DFT results

SnTiF6 (space group Fm-3m) | B3LYP | calculated VBM–CBM gap 4.1 eV